## PSeSn [Immm, no. 71]
PET-OMat-S (machine-learned potential) results
remark: without LO-TO splitting
highest optical phonon frequency at Γ: 698 cm-1

## HfPtSe6Zr [P3m1, no. 156]
rVV10 results
remark: without LO-TO splitting
highest optical phonon frequency at Γ: 246 cm-1

## Co2GaSc3 [P4/mmm, no. 123], -3.6% uniaxial strain along [001]
DFT (r2SCAN) results
remark: without LO-TO splitting
highest optical phonon frequency at Γ: 292 cm-1

## Au3LiY4 [P4/mmm, no. 123]
hybrid DFT (HSE06) results
remark: without LO-TO splitting
highest optical phonon frequency at Γ: 332 cm-1

## Mg2PbSc [P4/mmm, no. 123]
DFT (r2SCAN) results
remark: without LO-TO splitting
highest optical phonon frequency at Γ: 259 cm-1

## Rh2In3 [P-3m1]
HISS results
remark: without LO-TO splitting
highest optical phonon frequency at Γ: 200 cm-1

## RbIrSe2 [P-3m1]
PET-OMat-S (machine-learned potential) results
remark: without LO-TO splitting
highest optical phonon frequency at Γ: 205 cm-1

## β-tin [I4_1/amd, no. 141], +0.8% biaxial strain in the (100) plane
hybrid DFT (HSE06) results
remark: without LO-TO splitting
highest optical phonon frequency at Γ: 130 cm-1
observed: unstrained Sn (β-Sn, I41/amd): highest zone-centre phonon = 132.5 cm⁻¹ (Γ5 mode, neutron scattering)